First-principles data

NiPdPtFe3 in Amm2, under uniaxial strain of -0.8% in the [100] direction; GGA-PBE; density of states within about 0.4 eV of the Fermi level: 0.773 states/eV per atom; spin polarisation near the Fermi level: -50.41 %; largest spin moment on one atom: 2.905 μB; energy relative to the unstrained cell: 0.705 meV/atom; uniaxial stress, positive in tension: -2.059 GPa
ordered Ba0.5Ca0.5O in P-6m2; rigid-ion Morse (force field) (remark: without LO-TO splitting); top optical phonon: 556 cm-1
ZrIn2PbO6 in R32, at 3 gigapascals; HSE06@PBE; calculated smallest direct gap: 3.477 eV
Cd2InGaO5 in P63/mmc, +1.6% biaxial strain in the (10-10) plane; GGA-PBE; lattice constant c: 24.64 Å; density: 6.305 g/cm³; mean distance to the nearest neighbour: 2.112 Å; shortest distance from O to its first shell of neighbours: 1.980 Å; longest distance from O to its first shell of neighbours: 2.287 Å; strain normal to the (10-10) plane: -1.943 %
SnMg2S4 in Pnma, under uniaxial strain of +2.4% in the [010] direction; GGA-PBE; hole mass (harmonic mean over directions): 0.742 m_e; energy relative to the unstrained cell: 2.348 meV/atom; uniaxial stress, positive in tension: 1.425 GPa
Ga2CS in P3m1, +2% (0001) biaxial strain; PET-OMAD-S (machine-learned potential); energy relative to the unstrained cell: 9.711 meV/atom; mean in-plane stress, positive in tension: 4.729 GPa
HgNi3C in Pm-3m; LDA; density of states within about 0.2 eV of the Fermi level: 0.744 states/eV per atom
Ti2PdZn in P4/mmm; AM05; volume: 15.1 Å³/atom